[PET-OMat-S (machine-learned potential)] MnCo3 (P63/mmc): G_VRH = 139.5 GPa, VRH-averaged elastic modulus E = 310.6 GPa, C11 = 334.3 GPa, C12 = 32.93 GPa, C13 = 22.77 GPa, C33 = 381.1 GPa
[DFT-HSE06] CoRuBi2O6 (C2/m): computed E_gap = 0.00 eV
[PBEsol+U] ScKSe2 (P3m1): volume = 27.8 Å^3/atom
[DFT-PBEsol] CsGeN (P4/nmm): lowest optical-branch frequency at the BZ center (negative for an imaginary mode) = 22.12 1/cm, mean clamped-ion dielectric constant = 3.859, direction-averaged n(0) = 1.964, n_e − n_o = 0.127